Simulation summary

Calculations on a two-dimensional structure of ordered MoSe1.6Te0.4 with HSE06@PBE yield a calculated widest band gap in the vicinity of the Fermi level of 1.772 eV and a calculated energy gap between occupied and unoccupied states of 1.772 eV.